Formula  Space group  Method  Result
Gd2GeAt2  R-3m  HSE  calculated band-gap energy 0.5 eV
francium lithium telluride FrLi3Te2  C2/m  r2SCAN+rVV10  ΔE_f -1.2 eV per atom
La2SbP  P4/mmm  r2SCAN+rVV10  mean Bader basin volume V_Bader of La 23.6 Å³; mean Bader basin volume V_Bader of Sb 41.3 Å³; mean Bader basin volume V_Bader of P 37.1 Å³
lanthanum actinium palladium phosphide LaAcPd2P2  P-3m1  r²SCAN  atomic volume 22 A^3/atom